* rock salt ZnO with Al on 12.5% of the cation sites and compensating vacancies on 6.25% of the cation sites, stress-free, one quasi-random Zn39Al6O48 cell: r2SCAN (remark: the same calculation in r2SCAN+rVV10 missed its lab check) ΔE vs. wurtzite (B4) 127.5 meV per formula unit
* Mg+Ge co-substituted rocksalt GaN (cation-site fractions: 16.7% Mg, 16.7% Ge), fully relaxed, single Ga$_{32}$Mg$_8$Ge$_8$N$_{48}$ SQS: r²SCAN+rVV10 (remark: this method missed its lab check) ΔE vs. wurtzite (B4) 656.7 meV per formula unit
* rock salt AlN with Ca on 2.08% of the cation sites and O on 2.08% of the anion sites, stress-free, one quasi-random Al47CaN47O cell: LDA (remark: the same calculation in r2SCAN+rVV10 missed its lab check) ΔE vs. wurtzite (B4) 203.0 meV per formula unit
* rock salt Al0.75Sc0.25N with P on 4.17% of the anion sites, stress-free, one quasi-random Al36Sc12P2N46 cell: LDA (remark: the same calculation in r2SCAN+rVV10 missed its lab check) ΔE vs. wurtzite (B4) 137.4 meV per formula unit
* zinc blende GaN co-doped with 4.17% Be and 4.17% Ge on the cation sites, fully relaxed, single Ga$_{44}$Be$_2$Ge$_2$N$_{48}$ SQS: PBEsol (remark: not checked against measurements) ΔE vs. wurtzite (B4) 16.6 meV per formula unit
* (Zn, W) co-doped layered hexagonal AlN with 12.5% Zn and 4.17% W on the cation sites, layers held flat, fully relaxed, single Al$_{40}$Zn$_6$W$_2$N$_{48}$ SQS: r²SCAN+rVV10 (remark: not checked against measurements) ΔE vs. wurtzite (B4) 189.4 meV per formula unit
* zinc blende AlN co-doped with 4.17% Be and 4.17% Ti on the cation sites, fully relaxed, single Al$_{44}$Be$_2$Ti$_2$N$_{48}$ SQS: r2SCAN (remark: not checked against measurements) ΔE vs. wurtzite (B4) 57.9 meV per formula unit
* zinc blende Al$_{0.67}$Sc$_{0.33}$N co-doped with 4.17% Zn and 4.17% Hf on the cation sites, fully relaxed, single Al$_{28}$Sc$_{16}$Hf$_2$Zn$_2$N$_{48}$ SQS: HSE06 on r²SCAN+rVV10 geometries (remark: not checked against measurements) ΔE vs. wurtzite (B4) 119.4 meV per formula unit
* (Sr, Si) co-doped layered hexagonal AlN with 12.5% Sr and 12.5% Si on the cation sites, layers held flat, fully relaxed, single Al$_{36}$Sr$_6$Si$_6$N$_{48}$ SQS: PBEsol (remark: not checked against measurements) ΔE vs. wurtzite (B4) 295.2 meV per formula unit
* Cr-doped layered hexagonal GaN (4.17% of cation sites, layers held flat), fully relaxed, single Ga$_{46}$Cr$_2$N$_{48}$ SQS: HSE06 on r²SCAN+rVV10 geometries (remark: not checked against measurements) ΔE vs. wurtzite (B4) 447.6 meV per formula unit
* zinc blende Al$_{0.67}$Sc$_{0.33}$N co-doped with 8.33% Zn and 8.33% Ti on the cation sites, fully relaxed, single Al$_{24}$Sc$_{16}$Ti$_4$Zn$_4$N$_{48}$ SQS: LDA (remark: not checked against measurements) ΔE vs. wurtzite (B4) 104.4 meV per formula unit
* Li+Al co-substituted rocksalt ZnO (cation-site fractions: 4.17% Li, 4.17% Al), fully relaxed, single Zn$_{44}$Li$_2$Al$_2$O$_{48}$ SQS: r²SCAN+rVV10 (remark: this method missed its lab check) ΔE vs. wurtzite (B4) 131.0 meV per formula unit
* rock salt GaN with Li on 12.5% of the cation sites and Si on 25% of the cation sites, stress-free, one quasi-random Ga30Si12Li6N48 cell: LDA (remark: the same calculation in r2SCAN+rVV10 missed its lab check) ΔE vs. wurtzite (B4) 614.0 meV per formula unit
* zinc blende AlN co-doped with 4.17% Zn and 4.17% Sn on the cation sites, fully relaxed, single Al$_{44}$Zn$_2$Sn$_2$N$_{48}$ SQS: HSE06 on r²SCAN+rVV10 geometries (remark: not checked against measurements) ΔE vs. wurtzite (B4) 55.6 meV per formula unit
* zinc blende AlN co-doped with 25% Mg and 25% Ge on the cation sites, fully relaxed, single Al$_{24}$Mg$_{12}$Ge$_{12}$N$_{48}$ SQS: PBEsol (remark: not checked against measurements) ΔE vs. wurtzite (B4) 38.5 meV per formula unit
* Mg+Hf co-substituted rocksalt AlN (cation-site fractions: 25% Mg, 25% Hf), fully relaxed, single Al$_{24}$Mg$_{12}$Hf$_{12}$N$_{48}$ SQS: PBEsol (remark: the same calculation in r2SCAN+rVV10 missed its lab check) ΔE vs. wurtzite (B4) -92.1 meV per formula unit
* Li+Hf co-substituted rocksalt AlN (cation-site fractions: 4.17% Li, 8.33% Hf), fully relaxed, single Al$_{42}$Hf$_4$Li$_2$N$_{48}$ SQS: PBEsol (remark: the same calculation in r2SCAN+rVV10 missed its lab check) ΔE vs. wurtzite (B4) 146.3 meV per formula unit
* ZnO, layered hexagonal, buckling suppressed by constraint, Hf dopant on 2.08% and compensating V$_{cation}$ on 2.08% of cation sites, fully relaxed, single Zn$_{46}$HfO$_{48}$ SQS: HSE06 on r²SCAN+rVV10 geometries (remark: not checked against measurements) ΔE vs. wurtzite (B4) 97.3 meV per formula unit
* zinc blende Al0.67Sc0.33N with Si on 4.17% of the cation sites and C on 4.17% of the anion sites, stress-free, one quasi-random Al30Sc16Si2C2N46 cell: r2SCAN (remark: not checked against measurements) ΔE vs. wurtzite (B4) 101.2 meV per formula unit
* (Ca, Si) co-doped layered hexagonal Al$_{0.67}$Sc$_{0.33}$N with 8.33% Ca and 8.33% Si on the cation sites, layers held flat, fully relaxed, single Al$_{24}$Sc$_{16}$Si$_4$Ca$_4$N$_{48}$ SQS: r²SCAN+rVV10 (remark: not checked against measurements) ΔE vs. wurtzite (B4) 112.1 meV per formula unit
* zinc blende GaN co-doped with 4.17% Li and 4.17% Nb on the cation sites, fully relaxed, single Ga$_{44}$Li$_2$Nb$_2$N$_{48}$ SQS: LDA (remark: not checked against measurements) ΔE vs. wurtzite (B4) 41.9 meV per formula unit
* zinc blende Al$_{0.75}$Sc$_{0.25}$N co-doped with 4.17% Ca and 4.17% Hf on the cation sites, fully relaxed, single Al$_{32}$Sc$_{12}$Hf$_2$Ca$_2$N$_{48}$ SQS: r2SCAN (remark: not checked against measurements) ΔE vs. wurtzite (B4) 125.6 meV per formula unit
* Li-doped rocksalt ZnO with 8.33% cation substitution and charge-compensating vacancies on 4.17% of the oxygen sites, fully relaxed, single Zn$_{44}$Li$_4$O$_{46}$ SQS: r²SCAN+rVV10 (remark: this method missed its lab check) ΔE vs. wurtzite (B4) 88.4 meV per formula unit
* (Mg, Zr) co-doped layered hexagonal Al$_{0.75}$Sc$_{0.25}$N with 4.17% Mg and 4.17% Zr on the cation sites, layers held flat, fully relaxed, single Al$_{32}$Sc$_{12}$Zr$_2$Mg$_2$N$_{48}$ SQS: LDA (remark: not checked against measurements) ΔE vs. wurtzite (B4) 40.1 meV per formula unit